DFT results

Within PBEsol, a Bi2HgSn2(001) slab [P-1, #2] (5.7 Å slab) is found to have a work function of 4.24 eV. an AlNiRuMg(110) slab [F-43m, #216] (8.4 Å slab) was studied in optB88-vdW, where its work function equals 4.18 eV. Within BEEF-vdW, a (100) film of MgPtIn (about 14 Å thick, with Sn for the outermost In) is found to have a work function of 4.23 eV. Within vdW-DF3-opt1, a Bi2AuSr(100) slab [P4/nmm, #129] (9.5 Å slab) is found to have a work function of 3.75 eV. Within HISS, an AgZr4Hf(110) slab [P4/mmm, #123] (8.8 Å slab) is found to have a work function of 3.82 eV. an In6La5Sr(100) slab [Immm, #71] (8.3 Å slab) was studied in r²SCAN+SOC, where its work function equals 3.36 eV. a Zn2Au2Sr(100) slab [I4/mmm, #139] (4.2 Å slab) was studied in PBEsol+D3(BJ) (remark: doubtful: the k-mesh, or the interpolation on it, may be too coarse), where its work function equals 3.54 eV. Within PBEsol, a Hf2AsP(11-20) slab [P63/mmc, #194] (7.4 Å slab) is found to have a work function of 4.11 eV. a Ni4CoFe2(110) slab [I4/mmm, #139] (7.0 Å slab) was studied in PBEsol, where its work function equals 4.84 eV. Within PBEsol, a GaPdY2(110) slab [Fm-3m, #225] (9.9 Å slab) is found to have a work function of 3.41 eV. Within HSE12, the (110) surface of V5Mo4Rh [P4/mmm] (6.4 Å film) is found to have a work function of 4.81 eV. A film with its surfaces parallel to the (11-20) planes of AlZn4Pt2Si (film thickness ~10 Å, plane indexed on the ordered lattice, Pd replacing the outermost Pt atoms) was studied in r²SCAN, where its work function equals 4.77 eV.